α-GaN, strontium-for-gallium substitution, charge +1, spin 1, about Cs symmetry, nucleus: Sr with 5 N at 2.30 to 3.00 Å, part of the defect, 2.34 Å from the atom with the most spin by r²SCAN on HSE06 geometries (remark: the sign means little, as η is near 1) => electric quadrupole coupling constant of strontium-87 46.8 MHz
HfZrO4 (Pc, #7), strontium-for-hafnium substitution adjacent to an oxygen vacancy defect, polar orthorhombic phase, Hf and Zr in alternate (001) planes, charge +1, spin 1/2, on the O site with 2 Hf and 1 Zr at a mean 2.11 Å, about C1 symmetry, nucleus: Sr with 7 O at 2.30 to 2.72 Å, part of the defect, 2.65 Å from the atom with the most spin by hybrid DFT (HSE06) (remark: this charge is never the stable one) => electric quadrupole coupling constant of strontium-87 -120 MHz, quadrupolar asymmetry parameter ηQ 0.52, atomic spin population (Voronoi partitioning) 0.007 electrons, net p-electron spin within the atom's projector augmented-wave sphere 0.003 electrons, d contribution to the site's PAW-sphere spin magnetisation 0.004 electrons, atomic f spin population ρf (PAW sphere) 0.001 electrons
monoclinic HfO2, strontium-for-hafnium substitution adjacent to lithium at an interstitial site, charge 0, spin 1/2, about C1 symmetry, nucleus: Sr with 7 O at 2.27 to 2.52 Å, part of the defect, 4.43 Å from the atom with the most spin by r²SCAN on HSE06 geometries (remark: this charge is never the stable one) => electric quadrupole coupling constant of strontium-87 82.2 MHz, atomic spin population (Voronoi partitioning) 0.010 electrons
tetragonal SrTiO3 (I4/mcm), Hg on Ti's site, charge -1, spin 1/2, about C1 symmetry, nucleus: Sr with 11 O at 2.54 to 2.91 Å, 3.41 Å from the atom with the most spin, mean of 2 alike by r²SCAN on HSE06 geometries (remark: this charge is never the stable one; some of the distortion may be the host's own) => electric quadrupole coupling constant of strontium-87 -14.9 MHz, atomic spin population (Voronoi partitioning) -0.002 electrons